DFT results

LiZnGeTaN4 in I-4, (110) surface plane
functional: DFT-r2SCAN
surface energy: 1.6 J/m²

actinium phosphide (AcP) in P6_3/mmc
functional: DFT-r2SCAN
volume per atom: 32 Å³ per atom

A15 Nb3Bi
functional: DFT-r2SCAN
volume per atom: 19 Å³ per atom

BaSrHgGe in F-43m, start: HSE06
functional: G₀W₀@HSE06
lowest direct QP gap from one-shot GW starting from HSE06: 0.69 eV
G0W0 offset of the lowest direct gap above the band gap (HSE06 starting point): 0.45 eV

GdSiBO5 in P2_1/c
functional: DFT-HSE06
calculated band-gap energy: 6.8 eV

HgZnSnTe4 in I-4
functional: r2SCAN+rVV10
magnetic moment: 0.0 μB/atom

LiMg6Ga2AlTe9 in C222
functional: an independent-particle absorption spectrum (r2SCAN+rVV10, shifted to HSE06's gap)
calculated energy of the absorption threshold above the fundamental gap: 0.19 eV
optical anisotropy Δn (589 nm): 0.119
optical constant n at 589 nm: 2.94

Nb4CN2S2 in P-3m1
functional: vdW-DF3-opt2
ΔE_f: -1.1 eV per atom

Zr6PbTe in Pm-3, (211) surface plane
functional: r2SCAN+rVV10
work function: 3.5 eV

Sr3PdO4 in Pbam
functional: DFT-r2SCAN
magnetic moment: 0.0 μB/atom

RaCr2VO6 in Cmcm
functional: r2SCAN+U
magnetic moment: 0.0 μB/atom

Ga6TeSe4S4 in Pmmn
functional: HSE06+D3
ΔE_f: -0.7 eV per atom

MgAl2Te4 in I4/m, temperature: 300
functional: r2SCAN+rVV10
largest principal value of the r2SCAN BTE lattice thermal conductivity tensor at 300 K: 5.32 W/m·K
mean κ_lat at 300 K with no phonon–isotope scattering (r2SCAN phonon BTE): 3.74 W/m·K
four-phonon contribution to the total scattering rate of heat-carrying phonons at 300 K (BTE, r2SCAN): 9.8 %
phonon mean free path at which the normalized cumulative κ_L reaches 0.5 (BTE with r2SCAN, T = 300 K): 27.1 nm
a-axis lattice thermal conductivity at 300 K (r2SCAN, phonon BTE): 2.80 W/m·K
b-axis lattice thermal conductivity at 300 K from the Boltzmann transport equation with r2SCAN: 2.80 W/m·K

GaGeAsTe in R3m, temperature: 300, bands: hse06, carriers: electrons, doping: 19
functional: perturbation theory (r2SCAN)
high-frequency dielectric constant ε_∞ used in the AMSET calculation: 11.0

CrRh3O6 in Pc
functional: DFT-r2SCAN
phonon mean free path at which the normalized cumulative κ_L reaches 0.5 (BTE with r2SCAN, T = 300 K): 129.6 nm
four-phonon contribution to the total scattering rate of heat-carrying phonons at 300 K (BTE, r2SCAN): 1.0 %

Sc5GeS4 in I4/m
functional: DFT-r2SCAN
r2SCAN London penetration depth λ_L in the clean limit, including any SOC correction: 49 nm
clean-limit coherence length (r2SCAN, with any SOC correction): 1360 nm
r2SCAN λ⟨ω²⟩ with spin-orbit correction where applied: 248 meV²
ω_ln: 22.3 meV